Calculated properties

Crystal, Symmetry, Functional, Remark, Result
CsLa₃Eu₂(0001) slab, P3̄m1, r2SCAN+rVV10, -, work function 2.19 eV
Co₂Mn₄O₁₁, C2/c, r2SCAN+U, -, density 5.58 g/cm³; energy above competing phases 43 meV/atom
CsSc₁₃Hf₂Se₁₂S₁₂(001) slab, P2/m, r2SCAN+rVV10, -, ionization potential 4.80 eV
Sc₂Ti₃B₂C₄(112̄3) slab, P6₃/mmc, DFT-r2SCAN, -, surface energy 2.90 J/m²
KNiAlH₆, Imma, DFT-r2SCAN, -, largest atomic moment 0.94 μB; magnetisation 0.00 T; lead of parallel spins over the best other order -158 meV per magnetic atom
BaSrCuH5, Ama2, r2SCAN+rVV10, -, formation energy -0.54 eV per atom
SrIn₂GeN₄, I4̄2m, r2SCAN+rVV10, -, volume 14.5 Å³ per atom
La₂BiSb, P4/mmm, DFT-r2SCAN, -, shear modulus 31 GPa; Young's modulus 78 GPa
BaCa, P4/mmm, DFT-r2SCAN, -, net magnetic moment 0.00 μB per atom
LiNi2Sb, Fm-3m, HSEsol, -, calculated band gap 0.00 eV
Ni₂Cu₅Sn₆Bi₂, P3̄m1, DFT-r2SCAN, with spin-orbit coupling, energy above competing phases 52 meV/atom
BaSrRu₄As₄, P4/mmm, DFT-r2SCAN, -, net magnetic moment 0.00 μB per atom